Mo(110), with half a layer of O in threefold hollows (2×1), C atom (in CH3O3S; bonded to 3 H and S) of reacted MeSO3H (split into CH3O3S (on Mo) and H (on O)), coverage 0.89 per nm²; r2SCAN ΔSCF on r2SCAN+rVV10 geometries (remark: its lab check passed, but had no case like this; other products may be lower; the hole is probably overscreened in this small cell); core-level C 1s binding energy (from the Fermi level, calibrated to one measured line): 286.20 eV
substitutional N on the O site in amorphous In-Ga-O (In:Ga = 1:2), site: O, original bonds: O–Ga 1.94 Å, O–Ga 1.97 Å, O–In 2.19 Å; HISS (remark: a learned potential made the glass; not checked against measurements, and a related check on crystals missed; a single hole may be bound too weakly; one site in one model); effective correlation energy U: 0.85 eV